G0W0 from HSE06 gives Rb3S2F (space group P6_3/m, hexagonal) a minimum direct G0W0 band gap (HSE06 starting point) of 4.91 eV and an E_g^dir − E_g (HSE06+G0W0) of 0.34 eV.

G0W0 from HSE06 gives K4PbO4 (space group P-1) (start: HSE06) a minimum direct G0W0 band gap (HSE06 starting point) of 4.59 eV and an E_g^dir − E_g (HSE06+G0W0) of 0.00 eV.

G0W0 from HSE06 predicts that Ca2LaYMg2Ta2O12 (space group P1) (start: HSE06) has a minimum direct G0W0 band gap (HSE06 starting point) of 7.06 eV and an E_g^dir − E_g (HSE06+G0W0) of 0.02 eV.

G0W0 from HSE06 predicts that NaAgF2 (space group P3m1, trigonal) has a minimum direct G0W0 band gap (HSE06 starting point) of 5.82 eV and an E_g^dir − E_g (HSE06+G0W0) of 0.74 eV.

G0W0 from HSE06 gives Cs2HgSn (space group Cmcm) (start: HSE06) a minimum direct G0W0 band gap (HSE06 starting point) of 0.96 eV and an E_g^dir − E_g (HSE06+G0W0) of 0.00 eV.

G0W0 from HSE06 gives Ba2TiO4 (space group I4/mmm) a minimum direct G0W0 band gap (HSE06 starting point) of 4.15 eV and an E_g^dir − E_g (HSE06+G0W0) of 0.18 eV.

G0W0 from HSE06 predicts that Na6Cd2O2(O2)3 (space group R3m, rhombohedral) has a minimum direct G0W0 band gap (HSE06 starting point) of 2.89 eV and an E_g^dir − E_g (HSE06+G0W0) of 0.04 eV.

G0W0 from HSE06 predicts that Na4CdO3 (space group Cc, monoclinic) has a minimum direct G0W0 band gap (HSE06 starting point) of 3.65 eV and an E_g^dir − E_g (HSE06+G0W0) of 0.00 eV.

G0W0 from HSE06 gives lithium orthoplumbate (space group Cmcm, orthorhombic) a minimum direct G0W0 band gap (HSE06 starting point) of 4.28 eV and an E_g^dir − E_g (HSE06+G0W0) of 0.00 eV.

G0W0 from HSE06 gives Na3Cd4VS8 (space group P-4, tetragonal) (start: HSE06) a minimum direct G0W0 band gap (HSE06 starting point) of 2.42 eV and an E_g^dir − E_g (HSE06+G0W0) of 0.00 eV.

G0W0 from HSE06 gives Cd2SnSiP4 (space group I-4, tetragonal) a minimum direct G0W0 band gap (HSE06 starting point) of 2.12 eV and an E_g^dir − E_g (HSE06+G0W0) of 0.00 eV.

G0W0 from HSE06 gives KGa2Te6Cl9 (space group P1, triclinic) (start: HSE06) a minimum direct G0W0 band gap (HSE06 starting point) of 3.23 eV and an E_g^dir − E_g (HSE06+G0W0) of 0.04 eV.

G0W0 from HSE06 predicts that Na2CdOF2 (space group P4/nmm, tetragonal) has a minimum direct G0W0 band gap (HSE06 starting point) of 4.63 eV and an E_g^dir − E_g (HSE06+G0W0) of 1.77 eV.

G0W0 from HSE06 predicts that (NO2)2Zr4(NO3)(PO4)2(OH)F10 (space group P1) has a minimum direct G0W0 band gap (HSE06 starting point) of 7.74 eV and an E_g^dir − E_g (HSE06+G0W0) of 0.01 eV.

G0W0 from HSE06 gives CaPb(BO3)2 (space group R-3, rhombohedral) a minimum direct G0W0 band gap (HSE06 starting point) of 5.39 eV and an E_g^dir − E_g (HSE06+G0W0) of 0.59 eV.

G0W0 from HSE06 predicts that Na2CdSiO4 (space group Pc) has a minimum direct G0W0 band gap (HSE06 starting point) of 6.02 eV and an E_g^dir − E_g (HSE06+G0W0) of 0.11 eV.

G0W0 from HSE06 gives InGa3As4 (space group P-43m) a minimum direct G0W0 band gap (HSE06 starting point) of 1.22 eV and an E_g^dir − E_g (HSE06+G0W0) of 0.00 eV. Experiment gives In0.25Ga0.75As (alloy, F-43m) a band gap of 1.18 eV (film, strained on GaAs, optical measurement).

G0W0 from HSE06 predicts that rhombohedral sodium azide has a minimum direct G0W0 band gap (HSE06 starting point) of 8.55 eV and an E_g^dir − E_g (HSE06+G0W0) of 0.23 eV.

G0W0 from HSE06 gives Zr6NS5O21F15 (space group P1) (start: HSE06) a minimum direct G0W0 band gap (HSE06 starting point) of 5.79 eV and an E_g^dir − E_g (HSE06+G0W0) of 0.00 eV.

G0W0 from HSE06 gives aluminium azide (space group R-3, rhombohedral) a minimum direct G0W0 band gap (HSE06 starting point) of 7.84 eV and an E_g^dir − E_g (HSE06+G0W0) of 0.47 eV.

G0W0 from HSE06 gives K8Pb2O7(O2) (space group P1, triclinic) a minimum direct G0W0 band gap (HSE06 starting point) of 4.39 eV and an E_g^dir − E_g (HSE06+G0W0) of 0.08 eV.

G0W0 from HSE06 predicts that ScGeIF5 (space group Cm, monoclinic) (start: HSE06) has a minimum direct G0W0 band gap (HSE06 starting point) of 5.18 eV and an E_g^dir − E_g (HSE06+G0W0) of 0.16 eV.

G0W0 from HSE06 gives Cs3Cd2VS6 (space group C2/c) (start: HSE06) a minimum direct G0W0 band gap (HSE06 starting point) of 2.70 eV and an E_g^dir − E_g (HSE06+G0W0) of 0.00 eV.

G0W0 from HSE06 predicts that In3As5F12 (space group P63mc) (start: HSE06) has a minimum direct G0W0 band gap (HSE06 starting point) of 4.08 eV and an E_g^dir − E_g (HSE06+G0W0) of 0.04 eV.